rhombohedral MgTiN2 (R-3m) / SCAN / net magnetic moment μ 0.00 μB per atom
tetragonal Mg4VO5 (I4/m) / r2SCAN+U+rVV10 / net magnetic moment μ 0.00 μB per atom
tetragonal Fe4Ni3 (I4/mmm) / DFT (r2SCAN) / net magnetic moment μ 1.89 μB per atom
rhombohedral BaPtH6 (R-3m) / DFT (r2SCAN) / net magnetic moment μ 0.00 μB per atom
Sr2AsF (Pmmn) / DFT (r2SCAN) / net magnetic moment μ 0.00 μB per atom
rhombohedral RbCaCl3 (R-3c) / r2SCAN+rVV10 / net magnetic moment μ 0.00 μB per atom
orthorhombic Mo3NiB3 (Cmcm) / DFT (r2SCAN) / net magnetic moment μ 0.00 μB per atom
orthorhombic Gd3CuO6 (Cmc21) / r2SCAN+U (remark: the magnetic order is undecided) / net magnetic moment μ 1.90 μB per atom
tetragonal PrCuAl3 (I4mm) / DFT (r2SCAN) (remark: 4f moments left out) / net magnetic moment μ 0.00 μB per atom
monoclinic NaY(PO4)F (C2/m) / DFT (r2SCAN) / net magnetic moment μ 0.00 μB per atom
monoclinic ZrVO4 (P2/c) / r2SCAN+U / net magnetic moment μ 0.00 μB per atom
monoclinic TmCuMo2O8 (C2/c) / DFT (r2SCAN) (remark: 4f moments left out) / net magnetic moment μ 0.00 μB per atom
orthorhombic ScCoAl (Amm2) / DFT (r2SCAN) (remark: the magnetic order is undecided) / net magnetic moment μ 0.00 μB per atom
orthorhombic Ba2SrThTe7 (Imm2) / hybrid DFT (HSE06) / net magnetic moment μ 0.00 μB per atom
rhombohedral Y3ThFe8 (R3m) / DFT (r2SCAN) / net magnetic moment μ 1.27 μB per atom
rhombohedral Ta2Be17 (R-3m) / DFT (r2SCAN) / net magnetic moment μ 0.00 μB per atom